DFT results

According to PBEsol ΔSCF on r²SCAN+rVV10 geometries, an F atom (in C5H2F6O2; bonded to C; one of 6 alike) of reacted hexafluoroacetylacetone (enol) (turned into C5H3F6O3 (with OH from the slab, on Ge)) on Ge(100)-(2×1):H,OH with one of each on every dimer and all OH along the same edge of the row (0.78 nm⁻² coverage) (remark: not checked against measurements; other products may be lower) has a F 1s binding energy shift with respect to F bonded to C in Hhfac vapor, average of 6 like atoms of -2.04 eV.
At the r²SCAN ΔSCF on r²SCAN+rVV10 geometries level, an F atom (bonded to C; F-C 1.32 Å; one of 2 alike) of intact adsorbed hexafluoroacetylacetone (enol) on hydroxylated m-HfO2(001) at a bridging OH coverage of 7.6 nm⁻² (0.95 nm⁻² coverage) (remark: not checked against measurements; at best metastable, as a reacted form is lower) shows a core-level F 1s binding-energy shift (relative to F bonded to C in gaseous Hhfac, F-C 1.35 Å) of -0.77 eV, an initial-state part of the F 1s shift (relative to F bonded to C in gaseous Hhfac, F-C 1.35 Å) of 0.22 eV and a final-state (screening) part of the F 1s shift (relative to F bonded to C in gaseous Hhfac, F-C 1.35 Å) of -0.99 eV.
At the HSE06 ΔSCF on r²SCAN geometries level, the Ge_Si–F_C pair in 4H-silicon carbide (4H polytype, charge +1, on the C site with 4 Si at 1.89 Å and the Si site with 4 C at 1.89 to 1.90 Å, atom: F with 2 Si at 1.79 to 1.80 Å, part of the defect) (remark: such values missed their lab check, which had only other elements) shows a F 1s core-level shift with respect to F_C in the +1 charge state of 0.00 eV.
At the RPBE ΔSCF on r²SCAN+rVV10 geometries level, an F atom (bonded to Ti of the surface) of reacted TaF5 (split into F4Ta (on Si and Ti) and F (on Ti)) on clean C54 TiSi2(001) surface (0.64 nm⁻² coverage) (remark: not checked against measurements; the thin slab distorts; the surface is metastable, as it has a lower form; other products may be lower) shows a ΔE_B(F 1s) + Φ(adsorbate-free surface), relative to the average over 5 F bonded to Ta in gaseous TaF5 of -5.60 eV.
At the r²SCAN ΔSCF on r²SCAN+rVV10 geometries level, an F atom (bonded to C; one of 6 alike) of intact adsorbed hexafluoroacetylacetone (enol) on clean NiAl(110) (1.08 nm⁻² coverage) (remark: not checked against measurements) shows a core-level F 1s binding-energy shift (relative to F bonded to C in gaseous Hhfac, a mean over 6 such atoms, after adding the adsorbate-free surface's work function) of -2.13 eV, an initial-state part of the F 1s shift (relative to F bonded to C in gaseous Hhfac, a mean over 6 such atoms, after adding the adsorbate-free surface's work function) of -0.23 eV and a final-state (screening) part of the F 1s shift (relative to F bonded to C in gaseous Hhfac, a mean over 6 such atoms, after adding the adsorbate-free surface's work function) of -1.90 eV.
According to r²SCAN ΔSCF on r²SCAN+rVV10 geometries, an F atom (bonded to Nb; accepting an H bond from O; one of 5 alike) of intact adsorbed NbF5 on hydroxylated α-Al2O3(0001), with 15.3 bridging OH per nm² (coverage 0.73 per nm²) (remark: not checked against measurements; a bond of the surface opens; less sure, as electrons probably drifted into a level that the hole pulls down) has a F 1s CLS relative to gas-phase NbF5 (F bonded to Nb, averaged over 5 atoms) of -2.87 eV and a final-state relaxation contribution to the F 1s core-level binding-energy shift vs. gaseous NbF5 (F bonded to Nb, mean over 5 such atoms) of -1.11 eV.
At the r²SCAN ΔSCF on r²SCAN+rVV10 geometries level, an F atom (bonded to 2 Ga of the surface) of reacted MoF6 (split into F4Mo (on Ga and O) and 2 × F (on Ga)) on pristine β-Ga2O3(010) (0.73 nm⁻² coverage) (remark: not checked against measurements; the surface is metastable, as it has a lower form; other products may be lower) shows a F 1s XPS chemical shift referenced to the F atom bonded to Mo in the free MoF6 molecule of -1.88 eV, a F 1s BE shift, initial-state part (reference: F bonded to Mo in gas-phase MoF6) of -1.17 eV and a final-state effect on the F 1s core-electron binding energy shift from F bonded to Mo in gaseous MoF6 of -0.71 eV.
At the r²SCAN ΔSCF on r²SCAN+rVV10 geometries level, an F atom (in F5W; bonded to W; F-W 1.87 Å) of the adsorbed product of the step WF6 → WF5* + F* on bare wurtzite ZnO(10-10) (coverage 0.75 per nm²) (remark: not checked against measurements; the product may have lower forms; less sure, as electrons probably drifted into a level that the hole pulls down) shows a F 1s XPS chemical shift referenced to the F atom bonded to W in the free WF6 molecule of -3.17 eV and a final-state effect on the F 1s core-electron binding energy shift from F bonded to W in gaseous WF6 of -1.58 eV.
At the HSE06 ΔSCF on r²SCAN geometries level, the Vac_Ca–Y_Ca pair in fluorite calcium fluoride (charge -1, atom: F with 3 Ca at 2.25 Å, 2.6 Å from the defect) (remark: such values missed their lab check, which had only other elements) shows a F 1s core-level binding energy shift from the defect-free crystal of -1.24 eV.
At the PBEsol ΔSCF on r²SCAN+rVV10 geometries level, an F atom (bonded to C; one of 6 alike) of intact adsorbed hexafluoroacetylacetone (enol) on clean Si(100)-p(2×2) with buckled dimers (0.85 nm⁻² coverage) (remark: not checked against measurements) shows a F 1s binding energy shift with respect to F bonded to C in Hhfac vapor, average of 6 like atoms of -1.45 eV.
At the HSE06 ΔSCF on r²SCAN+rVV10 geometries level, an F atom (in C5HF6O2; bonded to C; F-C 1.34 Å; one of 3 alike) of reacted hexafluoroacetylacetone (enol) (split into C5HF6O2 (on Ga and N) and H (on N)) on clean GaN(10-10) (1.01 nm⁻² coverage) (remark: not checked against measurements; other products may be lower) shows a core-level F 1s binding-energy shift (relative to F bonded to C in gaseous Hhfac, F-C 1.35 Å) of -2.06 eV.
At the RPBE ΔSCF on r²SCAN+rVV10 geometries level, an F atom (bonded to Al of the surface) of the adsorbed product of the step WF6 → WF5* + F* on bare Al(111) surface (0.91 nm⁻² coverage) (remark: not checked against measurements; the product may have lower forms) shows a BE(F 1s) + Φ(adsorbate-free surface) − BE(F 1s, F bonded to W in WF6 gas) of -5.53 eV.
At the PBEsol ΔSCF on r²SCAN+rVV10 geometries level, an F atom (in F2S; bonded to S; F-S 1.57 Å) of reacted SF6 (split into F2S (on N) and 4 × F (on Si)) on pristine β-Si3N4(0001) (0.67 nm⁻² coverage) (remark: not checked against measurements; the surface is metastable, as it has a lower form; other products may be lower) shows a F 1s XPS chemical shift referenced to the F atom bonded to S in the free SF6 molecule of -2.00 eV.
According to PBEsol ΔSCF on r²SCAN+rVV10 geometries, an F atom (in CF; bonded to C) of reacted CF2 (split into CF (on W) and F (on W)) on bare W(110) surface (0.88 nm⁻² coverage) (remark: not checked against measurements; other products may be lower) has a BE(F 1s) + Φ(adsorbate-free surface) − BE(F 1s, F bonded to C in CF2 gas) of -5.39 eV.
According to HSE06 ΔSCF on r²SCAN+rVV10 geometries, an F atom (in a molecule with no bond to the surface; bonded to I; F-I 1.89 Å; one of 4 alike) of intact adsorbed IF5 on α-cristobalite SiO2(101) surface with 4.9 single silanol groups per nm² (0.61 nm⁻² coverage) (remark: not checked against measurements) has a core-level F 1s binding-energy shift relative to F bonded to I in gaseous IF5, F-I 1.89 Å of -1.18 eV.
At the PBEsol ΔSCF on r²SCAN+rVV10 geometries level, an F atom (in C4HF6; bonded to C; F-C 1.34 Å; one of 4 alike) of reacted hexafluorobutadiene (turned into C4HF6 (with H from the slab, on Ru)) on Ru(0001), with a full layer of H in fcc hollows (coverage 0.99 per nm²) (remark: not checked against measurements; other products may be lower) shows a core-level F 1s binding-energy shift (relative to F bonded to C in gaseous C4F6, a weighted mean over 6 such atoms, after adding the adsorbate-free surface's work function) of -2.21 eV.
According to HSE06 ΔSCF on r²SCAN+rVV10 geometries, an F atom (bonded to C; one of 6 alike) of intact adsorbed hexafluoroacetylacetone (enol) on clean Cu2O(111) (0.81 nm⁻² coverage) (remark: not checked against measurements; another termination may be more stable; the surface is metastable, as it has a lower form; includes a rearrangement of the slab; at best metastable, as a reacted form is lower; less sure, as electrons probably drifted into a level that the hole pulls down) has a F 1s binding energy shift with respect to F bonded to C in Hhfac vapor, average of 6 like atoms of -2.00 eV.
At the RPBE ΔSCF on r²SCAN+rVV10 geometries level, an F atom (bonded to C; F-C 1.36 Å; one of 4 alike) of intact adsorbed hexafluorobutadiene on bare Cu(111) (coverage 1.14 per nm²) (remark: not checked against measurements) shows a ΔE_B(F 1s) + Φ(adsorbate-free surface), relative to gaseous C4F6 F bonded to C at 1.31 Å of -4.13 eV.
At the PBEsol ΔSCF on r²SCAN geometries level, the Na_Sn–F_O pair in α-tin monoxide (charge 0, atom: F with 1 Na at 2.22 Å, 3 Sn at 2.33 to 2.39 Å and 4 O at 2.62 to 2.77 Å, part of the defect) (remark: such values missed their lab check, which had only other elements) shows a F 1s core-level shift with respect to F_O in the +1 charge state of -0.34 eV.
At the HSE06 ΔSCF on r²SCAN+rVV10 geometries level, an F atom (bonded to Si of the surface) of reacted SiF4 (split into F3Si (on Ge) and F (on Si)) on Si0.5Ge0.5(100)-p(2×2) (clean, asymmetric-dimer model) (0.82 nm⁻² coverage) (remark: not checked against measurements; one random arrangement of the alloy; other products may be lower) shows a F 1s XPS chemical shift referenced to the F atom bonded to Si in the free SiF4 molecule of -4.30 eV.
According to r²SCAN ΔSCF on r²SCAN+rVV10 geometries, an F atom (bonded to Ta; F-Ta 1.85 Å; one of 2 alike) of intact adsorbed TaF5 on (2×2)-O_fcc/Ir(111) at θ_O = 0.25 (0.98 nm⁻² coverage) (remark: not checked against measurements; a bond of the surface opens) has a ΔE_B(F 1s) + Φ(adsorbate-free surface), relative to the average over 5 F bonded to Ta in gaseous TaF5 of -3.12 eV, an initial-state part of the F 1s shift (relative to F bonded to Ta in gaseous TaF5, a mean over 5 such atoms, after adding the adsorbate-free surface's work function) of -1.15 eV and a final-state (screening) part of the F 1s shift (relative to F bonded to Ta in gaseous TaF5, a mean over 5 such atoms, after adding the adsorbate-free surface's work function) of -1.97 eV.
According to PBEsol ΔSCF on r²SCAN+rVV10 geometries, an F atom (in HF, which has no bond to the surface; bonded to H; donating an H bond to O) of reacted ClF3 (split into Cl (on Ti), 2 × F (on Ti) and HF (with H from the slab, with no bond to the surface)) on TiN(111) with a complete O monolayer at the would-be N positions and 1/3 ML of H bound to O (1.08 nm⁻² coverage) (remark: not checked against measurements; an idealized termination; other products may be lower) has a ΔE_B(F 1s) + Φ(adsorbate-free surface), relative to the average over 3 F bonded to Cl in gaseous ClF3 of -4.19 eV.
At the PBEsol ΔSCF on r²SCAN+rVV10 geometries level, an F atom (bonded to B) of intact adsorbed BF3 on bare monoclinic ZrO2(-111) (coverage 0.75 per nm²) (remark: not checked against measurements) shows a F 1s XPS chemical shift referenced to the F atom bonded to B in the free BF3 molecule of -3.73 eV.
According to HSE06 ΔSCF on r²SCAN+rVV10 geometries, an F atom (in F5W; bonded to W; one of 2 alike) of the adsorbed product of the step WF6 → WF5* + F* on clean MgO(100) (0.71 nm⁻² coverage) (remark: not checked against measurements; the product may have lower forms) has a F 1s XPS chemical shift referenced to the F atom bonded to W in the free WF6 molecule of -4.59 eV.